Calculated properties

Compound; System; Functional; Remark; Result
bare (100) face of TiN; "reaction Mo(CO)6 → Mo(CO)5* + CO* at a full inhibitor layer of acetic acid (bound by AcOH → C2H3O2* + ½ H2; 5.6 per nm²), 1.78 nm² surface unit cell, gas-phase pressure of 10 Pa"; transition-state theory on r2SCAN+rVV10; "not checked against measurements; a by-product's leaving isn't counted; the product can fall back, so it assumes a further step that takes 1 s; with estimated vibrations"; "log10(net TOF / s⁻¹) at 150 °C, without competing reactions -27.1; log10(net TOF / s⁻¹) at 250 °C, without competing reactions -24.9; log10(net TOF / s⁻¹) at 350 °C, without competing reactions -23.4"
a-HfO2 with 6.7 F/nm²; "reaction [C4H9S]* + MoCl5 → Cl* + [C4H9S]MoCl4 at a full inhibitor layer of butanethiol (bound by BuSH + F* → C4H9S* + HF; 4.2 per nm²), less one molecule per cell,, 1.19 nm² surface unit cell, gas-phase pressure of 10 Pa"; transition-state theory on r2SCAN+rVV10; "not checked against measurements; from a constrained structure, not a true saddle; one patch of a glass that a learned potential made; the slab has a lower form; the top may be a constrained point on the way into the layer; with estimated vibrations"; "log10(net TOF / s⁻¹) at 250 °C, without competing reactions 2.0; log10(net TOF / s⁻¹) at 400 °C, without competing reactions 1.2; log10(net TOF / s⁻¹) at 550 °C, without competing reactions 0.7"
amorphous SiO2 at 4.1 OH per nm² with surface O-WCl4* formed via O-H* + WCl5 → O-WCl4* + HCl; reaction WCl4* + H2 → WHCl3* + HCl, 1.45 nm² surface unit cell, gas-phase pressure of 10 Pa; transition-state theory on rev-vdW-DF2//r2SCAN+rVV10; "not checked against measurements; one patch of a glass that a learned potential made; the precursor's own reaction is doubtful; the saddle may be that of another motion; the slab has a lower form"; "log10(net TOF / s⁻¹) at 150 °C, without competing reactions -9.3; log10(net TOF / s⁻¹) at 250 °C, without competing reactions -6.5; log10(net TOF / s⁻¹) at 350 °C, without competing reactions -4.6; log10(net TOF / s⁻¹) at 450 °C, without competing reactions -3.3"
pristine W(110); "reaction Hf(NMe2)4 → Hf(NMe2)3* + NMe2* (Hf(NMe2)4 = tetrakis(dimethylamido)hafnium) at a full inhibitor layer of tris(dimethylamino)(methyl)silane (bound by SiMe(NMe2)3 → SiC5H15N2* + C2H6N*; 1.3 per nm²), 1.48 nm² surface unit cell, gas-phase pressure of 10 Pa"; transition-state theory on r2SCAN+rVV10; "not checked against measurements; the inhibitors move aside, over an unknown barrier; the product can fall back, so it assumes a further step that takes 1 s; with estimated vibrations"; "log10(net TOF / s⁻¹) at 150 °C, without competing reactions -32.7; log10(net TOF / s⁻¹) at 250 °C, without competing reactions -30.2; log10(net TOF / s⁻¹) at 350 °C, without competing reactions -28.5"
pristine Ru(10-10); "reaction C5H14NSi* → CH2* + C4H12NSi* at a full inhibitor layer of (dimethylamino)trimethylsilane (bound by SiMe3(NMe2) → SiC5H14N* + ½ H2; 2.2 per nm²), slab cell with a surface area of 0.92 nm²"; transition-state theory on rev-vdW-DF2//r2SCAN+rVV10; "r2SCAN+rVV10 missed its lab check on layers' densities and losses; faster ways of decomposing weren't searched; its electronic state is in doubt; r2SCAN+rVV10's magnetism here may be an artefact; the product can fall back, so it assumes a further step that takes 1 s; the products may lie far above their lowest places; with estimated vibrations"; "log10(net TOF / s⁻¹) at 150 °C, without competing reactions 3.1; log10(net TOF / s⁻¹) at 250 °C, without competing reactions 2.3; log10(net TOF / s⁻¹) at 350 °C, without competing reactions 1.8; log10(net TOF / s⁻¹) at 450 °C, without competing reactions 1.4"
pristine Cu(111); "reaction HfCl4 → HfCl3* + Cl* at a full inhibitor layer of pinacolborane (bound by HBpin → BC6H12O2* + ½ H2; 2.7 per nm²), less one molecule per cell,, 1.48 nm² surface unit cell, gas-phase pressure of 10 Pa"; transition-state theory on r2SCAN+rVV10; "not checked against measurements; an unconfirmed saddle; the inhibitors move aside, over an unknown barrier; the product can fall back, so it assumes a further step that takes 1 s; with estimated vibrations"; "log10(net TOF / s⁻¹) at 150 °C, without competing reactions 4.1; log10(net TOF / s⁻¹) at 250 °C, without competing reactions 3.7; log10(net TOF / s⁻¹) at 350 °C, without competing reactions 3.1"
bare W-terminated (0001) surface of WC; "reaction RuCp2 → C10H9Ru* + H* (by C-H scission; RuCp2 = bis(cyclopentadienyl)ruthenium), 0.88 nm² surface unit cell, gas-phase pressure of 10 Pa"; transition-state theory on optB88-vdW//r2SCAN+rVV10; "r2SCAN+rVV10 missed its lab check on sticking probabilities; a lower, reacted state exists; the adsorbed molecule has a nearly broken bond; the saddle may be that of another motion"; "log10(net TOF / s⁻¹) at 150 °C, without competing reactions 4.2; log10(net TOF / s⁻¹) at 250 °C, without competing reactions 4.2; log10(net TOF / s⁻¹) at 350 °C, without competing reactions 4.1; log10(net TOF / s⁻¹) at 450 °C, without competing reactions 4.1"